crystal	symmetry	case	method	remark	result
Al₆GaAg₂	C2/m	-	DFT (PBEsol)	-	D(E) averaged from about 0.4 eV below to about 0.4 eV above E_F 0.411 states/eV per atom
Ta4Ti3C7	R3m	Ag substituting for Ti (site 3 of 3), 11.1% Ag	DFT (PBEsol)	-	D(E) averaged from about 0.4 eV below to about 0.4 eV above E_F 0.327 states/eV per atom
Zn₂Ca₃Sr	P4mm	-	SG4	-	D(E) averaged from about 0.4 eV below to about 0.4 eV above E_F 0.831 states/eV per atom
Sc₅PS₄	Immm	-	DFT-LDA	-	D(E) averaged from about 0.4 eV below to about 0.4 eV above E_F 0.492 states/eV per atom
NbNiSn	P63/mmc	-	hybrid DFT (HSE06)	-	D(E) averaged from about 0.4 eV below to about 0.4 eV above E_F 0.455 states/eV per atom
TaTi₃C₂N₂	R-3m	substitutional niobium impurity at the tantalum site (Nb_Ta), 1 in every 4 substituted	MS-PBEl	-	D(E) averaged from about 0.4 eV below to about 0.4 eV above E_F 0.358 states/eV per atom
Zn₃Ni₈Zr	P3m1	substitutional aluminum impurity at the zinc site (Al_Zn) (next to 12 Ni, 1 Zn and 3 Zr), 1 in every 9 substituted	DFT (r2SCAN)	-	D(E) averaged from about 0.4 eV below to about 0.4 eV above E_F 0.946 states/eV per atom
HfYBa₂O₆	Fm-3m	neutral vacant barium site (Va_Ba), supercell of 40 atoms	r²SCAN+rVV10	-	D(E) averaged from about 0.4 eV below to about 0.4 eV above E_F 0.916 states/eV per atom
PbMgBa₆O₂	Fm-3m	-	WC	-	D(E) averaged from about 0.4 eV below to about 0.4 eV above E_F 0.746 states/eV per atom
Cr₂Ti	Fd-3m	substitutional calcium impurity at the titanium site (Ca_Ti), 1 in every 8 substituted	hybrid DFT (HSE06)	-	D(E) averaged from about 0.4 eV below to about 0.4 eV above E_F 0.612 states/eV per atom
SnRh₆Hf	P4/mmm	substitutional lead impurity at the tin site (Pb_Sn), 1 in every 4 substituted	hybrid DFT (HSE06)	-	D(E) averaged from about 0.4 eV below to about 0.4 eV above E_F 0.488 states/eV per atom
AlAuV₄B₂	Amm2	-	DFT-LDA	-	D(E) averaged from about 0.4 eV below to about 0.4 eV above E_F 0.589 states/eV per atom
V₅Ba₅O₁₄	P-3m1	-	DFT (r2SCAN)	doubtful: the run may have ended in a false, metastable or unconverged electronic or spin state	D(E) averaged from about 0.4 eV below to about 0.4 eV above E_F 0.264 states/eV per atom; near-E_F spin polarization 96.57 %
VNb₃Ta₂N₆	P-6m2	substitutional lead impurity at the niobium site (Pb_Nb) (site 2 of 2), 1 in every 12 substituted	DFT (r2SCAN)	-	D(E) averaged from about 0.4 eV below to about 0.4 eV above E_F 0.281 states/eV per atom
B2 InRh	-	substitutional tantalum impurity at the rhodium site (Ta_Rh), 12.5% Ta-doped	OFR2	-	D(E) averaged from about 0.4 eV below to about 0.4 eV above E_F 0.643 states/eV per atom
Mn₃CrV₄	P4/mmm	-	HISS	doubtful: the average over energy may be far from the value at the Fermi level itself, and can even change the other way	D(E) averaged from about 0.4 eV below to about 0.4 eV above E_F 0.325 states/eV per atom